Calculated properties

We ran PBEsol on CsLi2F3 (I4/mmm) and found that its ε(0) is 11.9.